First-principles data

At the RPBE on r2SCAN geometries level, the Ti_Ni defect in nickel disilicide (NiSi2) (Fm-3m) (rich limits from the elemental reference phases or the onset of spontaneous vacancy formation, neglecting secondary compound phases) (remark: not checked against measurements) shows a dissolution energy of Ti from bulk Ti (Ni-rich) of 1.78 eV and a dissolution energy of Ti from bulk Ti (Si-rich) of 0.84 eV. According to DFT-r2SCAN, Pd on Nb's site in NbC (Fm-3m) (remark: not checked against measurements) has a heat of solution of palladium (references: bulk Pd and bulk Nb) of 4.62 eV. According to r2SCAN+rVV10 on rescaled r2SCAN geometries, the O_i defect in RuTi (Pm-3m) (most stable position, O coordination: 2 Ru + 4 Ti, O source: O2(g)) (remark: not checked against measurements) has a solution energy E_sol excluding zero-point energy of -1.64 eV and an E_sol incl. r2SCAN ZPE of -1.61 eV. According to r2SCAN+rVV10 on r2SCAN geometries, the Ag interstitial defect in hydrogenated a-C with 36 at.% H (charge state q = 0, lowest-energy site per supercell, averaged over supercells) (remark: not checked against measurements; the glass is a bond-switching model; charge or spin leaves the guest in some cells; an electronic state is unsure) has a solution energy referenced to bulk Ag of 2.02 eV and an incorporation energy relative to an isolated Ag atom of -1.16 eV.